Compound & Functional & Sheet resistance [Ω/sq] & Active surface dopant concentration N$_s$ [10¹⁹ cm⁻³] \\
\hline
Si:P (60 nm, 4×10²⁰ cm⁻³) on Si:B (5×10¹⁸ cm⁻³) annealed for 0.001 s at 1250 °C with 3× interstitials & VASP (LDA) & 82.1 & 35.4 \\